At the DFT-PBEsol level, Y at the Zr position (Y_{Zr}) (site 1 of 2) in ordered Hf0.2Zr0.8Co (P4/mmm) (1 in 16) shows an energy of substitution of 0.48 eV. At the OFR2 level, La at the Sc position (La_{Sc}) in Sc2AsS (R-3m) (1 in 14) (remark: doubtful: it includes the strain energy of another functional's geometry) shows an energy of substitution of 0.10 eV. At the DFT-r2SCAN level, As at the Ti position (As_{Ti}) in barium titanium oxide (BaTiO3) (Amm2) (1 in 6) (remark: doubtful) shows an energy of substitution of 7.35 eV. According to DFT-HSE06, In at the Al position (In_{Al}) (next to 3 As and 1 Sb) in Ga2Al3As2Sb3 (R3m) (1 in 12) has an energy of substitution of 0.22 eV.